Simulation summary

the ruthenium (0001) surface with adsorbed SiH3 (cell cross-section 1.02 nm^2) was studied in rev-vdW-DF2 (remark: at best metastable in rev-vdW-DF2), where its work function (4.9 per nm²) equals 4.30 eV and its mean Bader charge per adsorbate (4.9 per nm²) equals 0.19 e.

Within rev-vdW-DF2, Br adlayer on the Mo(111) surface (cell cross-section 1.2 nm^2) is found to have a work function (6.7 per nm²) of 4.82 eV, a mean Bader charge per adsorbate (6.7 per nm²) of -0.50 e, a work function (7.5 per nm²) of 4.88 eV, a mean Bader charge per adsorbate (7.5 per nm²) of -0.49 e, a work function (9.2 per nm²) of 5.51 eV and a mean Bader charge per adsorbate (9.2 per nm²) of -0.45 e.

Within r2SCAN+rVV10, a full inhibitor layer of benzenethiol (bound by PhSH → C6H5S* + ½ H2) on pristine Cu(111) (1.48 nm² supercell, coverage of 5.4 molecules/nm²) (remark: the full layer is bonded otherwise than a lone molecule) is found to have a work function of 3.28 eV.